1. H_i near the Al₂O₃/Al₀.₂₅Ga₀.₇₅N(0001) interface, 4.6 Å into the Al0.25Ga0.75N from interface 1, the Ga face, (0001), of Al0.25Ga0.75N against Al2O3, bonded to 1 N at charge +1, bonded to 1 Al + 2 Ga at charge -1: HSE06 (remark: one site in one model; the H stays a proton, with its electrons on the stack's own atoms; this method missed its lab check) A_iso(69Ga) of the atom with the highest spin population, q = 0 1897.1 MHz
2. defect complex V_O + 2 H near the heterointerface of an amorphous SiO₂ film on amorphous InGaZnO₄, 2.2 Å from interface 1 on the amorphous InGaZnO₄ side: HSE06 (remark: one site in one model; the passivant doesn't stay bonded at the defect; this method missed its lab check) A_iso(69Ga) of the atom with the highest spin population, q = +3 1716.9 MHz
3. a Ga dangling bond (backed by three N) near the interface of SiO2 on the polar faces of GaN, 0.6 Å into the GaN from interface 1, the Ga face, (0001), of GaN against SiO2: HSE06 (remark: one site in one model; this method missed its lab check) A_iso(69Ga) of the atom with the highest spin population, q = 0 3092.2 MHz
4. H_i near the Si₃N₄/GaN interface, both polar faces of GaN, 5.4 Å into the GaN from interface 2, the N face, (000-1), of GaN against Si3N4, bonded to 1 Ga + 1 N at charge +1, bonded to 3 Ga at charge -1: HSE06 (remark: one site in one model; the H stays a proton, with its electrons on the stack's own atoms; this method missed its lab check) A_iso(69Ga) of the atom with the highest spin population, q = 0 1816.6 MHz
5. O vacancy defect near the interface of an amorphous Al₂O₃ film with a β-Ga₂O₃(2̄01) substrate, z = 0.7 Å into a-Al₂O₃ (z = 0 at interface 2), bonding neighbors: 2 Al, 2 Ga: HSE06 (remark: one site in one model; this method missed its lab check) A_iso(69Ga) of the atom with the highest spin population, q = +1 1232.5 MHz
6. vacant N site near the interface of Si₃N₄ on both polar faces of Al₀.₂₅Ga₀.₇₅N, 5.8 Å into Al₀.₂₅Ga₀.₇₅N from interface 2, N-polarity (0001̄) face of Al₀.₂₅Ga₀.₇₅N touching Si₃N₄, 2 bonds to Al and 2 to Ga: HSE06 (remark: one site in one model; this method missed its lab check) A_iso(69Ga) of the atom with the highest spin population, q = +2 190.3 MHz
7. a-HfO₂/a-InGaZnO₄ interface with a nearby oxygen vacancy, 5.1 Å from interface 1 in a-InGaZnO₄, coordinated by 2 Ga, 1 In and 1 Zn: HSE06 (remark: one site in one model; this method missed its lab check) A_iso(69Ga) of the atom with the highest spin population, q = +1 2788.3 MHz
8. an O vacancy with added H near the interface of amorphous Al2O3 on amorphous InGaZnO4, 1.2 Å into the amorphous Al2O3 from interface 1: HSE06 (remark: one site in one model; the passivant doesn't stay bonded at the defect; this method missed its lab check) A_iso(69Ga) of the atom with the highest spin population, q = +2 3100.4 MHz
9. an N vacancy near the interface of Al2O3 on GaN(0001), 1.5 Å into the GaN from interface 1, the Ga face, (0001), of GaN against Al2O3, at a site bonded to 4 Ga: HSE06 (remark: one site in one model; this method missed its lab check) A_iso(69Ga) of the atom with the highest spin population, q = -2 1200.2 MHz
10. hydrogen interstitial close to the amorphous Al₂O₃/amorphous InGa₃Zn₂O₈ interface, site in a-Al₂O₃ at 0.6 Å from interface no. 1, coordinated by 1 O in the +1 state and by 2 O in the -1 state: HSE06 (remark: one site in one model; the H stays a proton, with its electrons on the stack's own atoms; this method missed its lab check) A_iso(69Ga) of the atom with the highest spin population, q = 0 1608.3 MHz
11. a-Al₂O₃/a-InGaZn₄O₇ interface with a nearby oxygen vacancy, 1.0 Å from interface 1 in a-InGaZn₄O₇, coordinated by 1 Al, 2 Ga and 1 Zn: HSE06 (remark: one site in one model; this method missed its lab check) A_iso(69Ga) of the atom with the highest spin population, q = +1 3524.7 MHz